Computed values

Compound; Space group; System; Functional; Remark; Result
In5Bi3; R3m; on the lattice of Bi3Sb5; GGA-PBE; -; DOS within ~0.2 eV of E_F 0.557 states/eV per atom
tetragonal PbSrTa2O6; P4/mmm, tetragonal; -; TPSS; doubtful; DOS within ~0.2 eV of E_F 0.369 states/eV per atom
VO2; P42/mnm; on the lattice of NbO2; SCAN; -; "DOS within ~0.2 eV of E_F 0.323 states/eV per atom; spin polarisation near the Fermi level 100 %; largest atomic spin magnetic moment 1.208 Bohr magnetons"
hexagonal close-packed lanthanum; -; -; r²SCAN+D3(BJ); -; "DOS within ~0.2 eV of E_F 1.810 states/eV per atom; mean carrier speed at the Fermi energy 3.694 10⁵ m/s"